Computed values

When an In atom (bonded to 5 O; 3.27 Å from the defect) at an O vacancy (charge +2; the missing O was bonded to 2 In and 1 Ga; nearest metals In at 2.4 Å, In at 2.5 Å, Ga at 2.9 Å, Ga at 3.0 Å and Zn at 3.1 Å) in low-density amorphous InGaZnO4 (5.53 g/cm³) is calculated with r²SCAN (remark: not checked against measurements; a learned potential made the glass; without the cell's charged background, about 0.2 eV higher per unit of positive charge; with the core hole its sign may differ), the In 1s binding energy shift in the initial-state approximation, relative to the In mean in the pristine film is -0.01 eV and the initial-state ΔBE(In 1s) vs. the same atom without the defect is -0.06 eV.